{"compound": "Mn2CrSbO6", "space_group": "P21/c", "method": "r2SCAN+U", "K0 [GPa]": 194}
{"compound": "NaMo6Se8", "space_group": "R-3", "system": "(11-20) surface", "method": "r²SCAN", "work function [eV]": 5.28}
{"compound": "Ba2Zn2Sb2O", "space_group": "P63/mmc", "method": "r²SCAN", "λ (r2SCAN, 0.1 holes/atom)": 0.25, "logarithmic average phonon frequency ω_log at 0.1 holes per atom in r2SCAN [meV]": 12.0, "superconducting critical temperature Tc at a hole doping of 0.1 per atom (anisotropic theory, r2SCAN) [K]": 0.0, "superconducting Tc at 0.1 holes/atom (r2SCAN) [K]": 0.0}
{"compound": "Cu₂CdO₄(001) surface", "space_group": "#141", "method": "r2SCAN+U", "remark": "may be polar", "surface energy [J/m²]": 0.97}
{"compound": "Ba₂GeTe₄(010) surface", "space_group": "#40", "method": "r²SCAN", "remark": "perhaps lowered by a distortion", "surface energy [J/m²]": 0.35}
{"compound": "CsNiAsO₄", "space_group": "#148", "method": "r2SCAN+U", "calculated lowest direct bandgap [eV]": 3.77, "calculated Eg (with SOC) [eV]": 3.74}
{"compound": "spinel Sn3N4", "space_group": "Fd-3m", "system": "gap: HSE06, wavelength: 193, period: 100, width: 30, height: 100", "method": "Meep, on r2SCAN+rVV10 with the gap of HSE06", "wire-grid extinction ratio (ER) at λ = 193 nm [dB]": 21.6, "WGP transmittance at 193 nm [%]": 32}
{"compound": "Hf2Ti2N3", "space_group": "C2/m", "system": "(001) surface", "method": "r²SCAN", "work function [eV]": 3.48}
{"compound": "CaCoSi₂(100) surface", "space_group": "#11", "system": "spin-restricted", "method": "r²SCAN", "surface energy [J/m²]": 1.11}
{"compound": "Ti₃Fe₅P₄", "space_group": "#6", "method": "r²SCAN", "K0 [GPa]": 171}
{"compound": "Sn2TeS2", "space_group": "Ama2", "method": "r2SCAN+rVV10", "shear modulus [GPa]": 14, "Young's modulus of elasticity [GPa]": 35}
{"compound": "Fe₆Sn₂₃", "space_group": "#225", "method": "r²SCAN", "ΔEf [eV per atom]": 0.24}
{"compound": "NiRuF6", "space_group": "R-3", "method": "r2SCAN+U+rVV10", "highest magnetic moment on any atom [Bohr magnetons]": 1.73, "net magnetization [T]": 0.00}
{"compound": "Cs₂AgNdBr₆", "space_group": "#225", "method": "r2SCAN+rVV10", "atomic volume [Å3/atom]": 36.4}
{"compound": "CdZn₄Se₄S", "space_group": "#160", "system": "temperature: 300", "method": "Boltzmann equation in r2SCAN", "κl,avg (300 K, phonon BTE, r2SCAN) [W/(m·K)]": 10.31, "worst-direction phonon thermal conductivity kph at room temperature (Boltzmann transport, r2SCAN) [W/(m·K)]": 7.83, "lattice thermal conductivity anisotropy ratio κ_max/κ_min at room temperature (BTE, r2SCAN)": 1.48, "mean fractional phonon linewidth ⟨Γ/ω⟩ at room temperature from r²SCAN [%]": 1.0, "ratio of coherence conductivity κc to total lattice thermal conductivity κL at room temperature (BTE with the r2SCAN functional) [%]": 1.00}
{"compound": "Al₂GeSe", "space_group": "#122", "method": "G₀W₀@r2SCAN, with spin-orbit coupling where it matters, averaged at 300 K, over all directions", "⟨mh*⟩ (G₀W₀) [m₀]": 0.707}
{"compound": "Mn5Si3-type Zr5Si3", "space_group": "P63/mcm", "method": "isotropic Eliashberg theory in r2SCAN", "isotropic Migdal–Eliashberg critical temperature [K]": 0.0}
{"compound": "SrBi2Ta2O9", "space_group": "I4/mmm", "method": "r2SCAN with the gap of HSE06, with independent particles", "largest principal refractive index at 450 nm": 2.38}
{"compound": "SiTeS(100) surface", "space_group": "#14", "method": "r2SCAN+rVV10", "IP [eV]": 5.83}
{"compound": "Cu2CdGeTeS3", "space_group": "Cm", "method": "r²SCAN", "a-axis lattice thermal conductivity at room temperature (r2SCAN, phonon BTE) [W/(m·K)]": 3.72, "phonon thermal conductivity along b at room temperature from r²SCAN Boltzmann transport calculations [W/(m·K)]": 3.65, "lattice thermal conductivity along the c axis at room temperature (BTE, r2SCAN) [W/(m·K)]": 3.31, "phonon mean free path at 50% cumulative lattice thermal conductivity at room temperature (BTE, r2SCAN) [nm]": 130.4, "isotopically pure average lattice thermal conductivity at room temperature (r2SCAN, BTE) [W/(m·K)]": 3.56, "4-phonon to total scattering rate ratio τ_4ph⁻¹/τ_tot⁻¹ for heat-carrying modes at room temperature (r2SCAN) [%]": 15.2}
{"compound": "GaSiO₃", "space_group": "#162", "method": "r2SCAN+rVV10", "calculated bandgap [eV]": 4.63}
{"compound": "Rb₅CuO₂S", "space_group": "#123", "system": "plane: (1 0 0), donors: 25, acceptors: 25, bias: 0.3, share: 20, permittivity: 23.9", "method": "HSE06's form (at 20% exact exchange) with spin-orbit coupling, on the junction's k-mesh", "calculated junction material's electronic gap including spin–orbit effects [eV]": 2.05}
{"compound": "Mg2InPN4", "space_group": "Pmn21", "system": "temperature: 300, mass of: Mg, mass: 65.4", "method": "Boltzmann equation in r2SCAN, with Mg's mass set to 65.4", "wave-like tunneling fraction of the lattice thermal conductivity at room temperature from the Boltzmann transport equation in r2SCAN with the mass of one element altered [%]": 0.50, "relative weight of four-phonon processes in the scattering of heat-conducting phonons at room temperature after changing the mass of one atomic species (r2SCAN Boltzmann transport) [%]": 2.9, "mean free path above which phonons carry half of the heat at room temperature (Boltzmann transport equation, r²SCAN, altered mass for one element) [nm]": 435.6, "lattice thermal conductivity along the a axis at room temperature from the Boltzmann transport equation in r2SCAN with the atomic mass of one element changed [W/(m·K)]": 33.13, "phonon thermal conductivity along the b axis at room temperature from r²SCAN Boltzmann transport calculations with the mass of one atomic species modified [W/(m·K)]": 27.27, "r²SCAN Boltzmann transport lattice thermal conductivity κ_lat along c at room temperature with an artificial mass for one element [W/(m·K)]": 35.43}
{"compound": "LaCuTeS", "space_group": "#14", "method": "r2SCAN+rVV10", "largest principal value of the r2SCAN BTE lattice thermal conductivity tensor at room temperature [W/(m·K)]": 2.59}